Simulation summary

- hexagonal lanthanum aluminum iodide La2Al2I (space group No. 194), relaxed using the r2SCAN functional: DFT (r2SCAN) (remark: without dispersion, so weakly bound layers or chains may lie too far apart) average Fermi velocity 5.16 ×10⁵ m/s
- orthorhombic Sb2Se3, carbon replacing antimony (C_Sb), substitutional on Wyckoff letter c (multiplicity 4), selenium coordination number 5, mean neighbour distance 2.84 Å: r2SCAN+rVV10 with HSE06 band edges (remark: this method missed its lab check) ε(+/0) − Ev 0.96 eV, Ec − ε(+/0) 0.45 eV, ε(0/-) − Ev 1.27 eV, Ec − ε(0/-) 0.14 eV